Computed values

Q: What does DFT (LDA) give for ReMoTiS₆ in #8?
A: The average DOS within approximately ±0.2 eV of the Fermi level is 0.201 states/eV per atom.

Q: What does AM05 give for Ba₂H₃Br in #164 (remark: without LO-TO splitting)?
A: The top zone-centre optical mode is 875 1/cm.

Task: estimate the DFT-PBEsol result for TaHfCSb in #187.
Answer: incompressibility 174 GPa

Task: estimate the DFT-PBEsol result for IrPdLaGe₂ in #119.
Answer: average DOS within approximately ±0.2 eV of the Fermi level 0.810 states/eV per atom, G_H 38.53 GPa, VRH-averaged elastic modulus E 104.6 GPa, C11 173.6 GPa, C12 66.43 GPa and C13 113.2 GPa